Simulation summary

- Sn₃HfO₈ in Immm, orthorhombic, neutral tin vacancy defect (Vac(Sn)) (site 2 of 2), calculated in a cell of 24 atoms: DFT (r2SCAN) cell spin magnetic moment 4 μB, largest on-site spin moment 0.922 μB
- ordered Ga₀.₂₅Al₀.₇₅P₀.₇₅As₀.₂₅ in Cm, monoclinic, neutral aluminum vacancy defect (Vac(Al)) (next to 1 As and 3 P), calculated in a cell of 32 atoms: r2SCAN+rVV10 calculated maximum gap around the Fermi energy 1.665 eV, calculated E_LUMO − E_HOMO 0.000 eV
- Y₂CaSe₄(1 1 0) surface in Imma, orthorhombic, 14.5 Å thick film: PET-OMAD-S (machine-learned potential) surface energy per unit area 0.43 J m⁻²
- ZnCu₂Zr(1 1 0) surface in Fm3̄m, cubic, 10.8 Å thick film: HSE12s (remark: doubtful: it includes the strain energy of another functional's geometry) surface energy per unit area 1.79 J m⁻²
- cubic BZO in Pm3̄m, cubic, sodium atom occupying a barium lattice site (Na(Ba)), 1-in-8 replacement: DFT (r2SCAN) calculated maximum gap around the Fermi energy 3.857 eV, calculated E_LUMO − E_HOMO 0.000 eV; vs lab value: undoped BaZrO3 (cubic perovskite, Pm-3m): band gap 5.3 eV
- Ru₂VMg(1 1 0) surface in P4/mmm, tetragonal, 4.2 Å thick film: DFT (PBEsol) work function 4.61 eV
- TaCa₃O₆ in R3̄, rhombohedral, neutral oxygen vacancy defect (Vac(O)) (site 2 of 2), calculated in a cell of 40 atoms: DFT (r2SCAN) electronic density of states near the Fermi level (within about 0.4 eV) 0.723 states/eV per atom
- Ti2CO in I41/amd, (110) surface, 4.5 Å film: vdW-DF2 electronic density of states near the Fermi level (within about 0.2 eV) 0.686 states/eV per atom
- VTi₃C₂N₂(0 1 0) surface in Cm, monoclinic, 7.4 Å thick film: DFT (r2SCAN) ⟨dNN⟩ 1.990 Å, slab thickness between the outermost nuclei 6.108 Å, minimum interatomic distance 1.859 Å
- Ag₈As(1 0 0) surface in I4/mmm, tetragonal, 8.7 Å thick film: r2SCAN+SOC (remark: doubtful) work function 4.30 eV
- Li₃ClI₂(1 0 0) surface in Imm2, orthorhombic, 8.6 Å thick film: revTPSS (remark: doubtful: it includes the strain energy of another functional's geometry) surface energy per unit area 0.12 J m⁻²
- LaLu3O6 in Cm: DFT (r2SCAN) θD from the mean sound velocity 341.4 K